## TeS2 (space group P-3m1, trigonal)
r2SCAN50 results
remark: doubtful: it includes the strain energy of another functional's geometry
relative energy vs. the P212121 polymorph: 120.1 meV per atom